DFT results

La1 Mo4 N1 O15 Pb3 (P1, triclinic) by r2SCAN+rVV10 -> net spin moment 0.00 μ_B/atom
Al1 Co3 Nb2 (P6₃/mmc, hexagonal) by r²SCAN -> ρ_calc 7.84 g/cm³, energy relative to the most stable decomposition products 122 meV per atom, cohesive energy Ec 5.33 eV/atom, DOS(EF) 0.94 per eV per atom
Ge2 La2 Mg1 (P4/mbm, tetragonal) by r²SCAN -> cell volume per atom 26.1 Å³/atom
Os4TlSb12 (Im-3) by r²SCAN -> net spin moment 0.00 μ_B/atom
tantalum(V) oxybromide (C2/m, monoclinic), (10-1) slab by r2SCAN+rVV10 -> surface energy σ 0.14 J/m2
Hg1 Se3 Te1 Zn3 (R3m, rhombohedral) by r2SCAN+rVV10 -> formation energy from the elements -0.59 eV/atom
lanthanum diselenide (P2₁/c, monoclinic) by r2SCAN+rVV10 -> formation energy from the elements -2.04 eV/atom
Al1 Ge2 Mg2 P5 (C222₁, orthorhombic) by the Wannier-Mott model (on r2SCAN's masses and permittivity) (remark: by the Wannier-Mott model) -> theoretical exciton binding energy included in the optical gap 0.05 eV
Gd1 O12 Sc3 Y2 (Cm, monoclinic) by PBE0 -> formation energy from the elements -3.00 eV/atom
Th2Ni11Zn6 (R-3m) by r²SCAN -> formation energy from the elements -0.27 eV/atom
Cd3 Cs2 Te4 (Ibam, orthorhombic), (011) slab by r2SCAN+rVV10 -> surface energy σ 0.35 J/m2
Al4 C4 Th1 (P2/m, monoclinic) by HSE -> theoretical minimum direct band gap 0.72 eV, theoretical band gap with SOC 0.67 eV